Computed values

compound, space group, method, computed band gap including spin-orbit coupling [eV]
Hf₄C₂SbP, "P-6m2, No. 187", DFT (r2SCAN), 0.00
Ce₅AmN₆, "C2/m, No. 12", DFT (r2SCAN), 0.00
Fr₄Pa₃Si₄O₁₇, "C2/m, No. 12", DFT (r2SCAN), 0.00
PtTi4S8, C2/m, hybrid DFT (HSE06), 0.00
Sc₃Ir₂Ga₉, "Immm, No. 71", DFT (r2SCAN), 0.00
Na₄Pb, "I4/m, No. 87", DFT (r2SCAN), 0.00
Cs4Mn3SnCl12, Im-3m, hybrid DFT (HSE06), 3.66
Ti₂Mo₄Sn₃C₃, "C2/c, No. 15", DFT (r2SCAN), 0.00
Mg2ScTa3N6, C2/m, hybrid DFT (HSE06), 0.00
CrAu₃, "Pmmn, No. 59", DFT (r2SCAN), 0.00
Ti2Rh5Sn, Pbam, DFT (r2SCAN), 0.00
Bi3AuSe2, P-3m1, r2SCAN+rVV10, 0.00
CoIrGaAl, F-43m, DFT (r2SCAN), 0.00
Sr₂CaBi₂Cu₂O₈, "I4/mmm, No. 139", r2SCAN+rVV10, 0.00
Ra₂Yb(BO₃)₂, "C2/m, No. 12", DFT (r2SCAN), 0.00
RbCoNp₂S₄, "Cmcm, No. 63", DFT (r2SCAN), 0.00
TiRuRhSn, "F-43m, No. 216", DFT (r2SCAN), 0.00
HfTi₄In₅, "P4/mmm, No. 123", DFT (r2SCAN), 0.00
Ti₂Pd₅Pt₅, "C2/m, No. 12", DFT (r2SCAN), 0.00
Ag₂AuSnSe₄, "I-42m, No. 121", r2SCAN+rVV10, 0.00
Ta₇Ir₆, "R-3m, No. 166", DFT (r2SCAN), 0.00
Ag₂ScSn₃Se₆, "C2/m, No. 12", DFT (r2SCAN), 0.00
Y₆ZnTe₃Se₂, "C2/m, No. 12", hybrid DFT (HSE06), 0.00
UOs3, Pm-3m, DFT (r2SCAN), 0.00